{"compound": "one Cl2 molecule on suspended graphene with a pore of one removed hexagon (six atoms)", "method": "HSE06-D3(BJ) on r²SCAN+rVV10 geometries", "remark": "r2SCAN+rVV10 missed its lab check on the few such cases measured; one such state, which may not be the lowest", "energy change on dissociative chemisorption from the free gas [eV]": -5.34}
{"compound": "one H2O molecule on free-standing monolayer 1H-MoS2 with a hole of one ring (three Mo and three S columns)", "method": "RPBE-D3(0) on r²SCAN+rVV10 geometries", "remark": "r2SCAN+rVV10 missed its lab check on the few such cases measured; the empty sheet may be in a higher spin state; one such state, which may not be the lowest", "energy of the chemisorbed state relative to the free gas molecule [eV]": -1.52}